Compound & Symmetry & Method & Atomic volume [Å³/atom] \\
\hline
monoclinic Rb$_{2}$PdS$_{6}$ & C2/m, #12 & r2SCAN+rVV10 & 25 \\
orthorhombic CaIrIn & Pnma, #62 & r2SCAN meta-GGA & 22 \\
CsRbO & Pmn21 & r2SCAN meta-GGA & 29 \\
hexagonal Hg$_{3}$AsSe$_{4}$I & P6$_{3}$mc, #186 & r2SCAN+D4 & 29 \\